Simulation summary

| formula | system | method | length of its H-C bond to the surface (before the kick) [Å] | Bader charge of the kicked H (before the kick) [e] | mean Bader charge of the C bonded to it (before the kick) [e] |
|---|---|---|---|---|---|
| Si(111), with one CH3 on each top Si atom | recoil ejection of H from the surface, T = 0 K, cell area A = 1.15 nm², outward recoil ⊥ surface, outermost H bound to 1 surface C | DFT (r2SCAN) | 1.09 | 0.02 | -0.71 |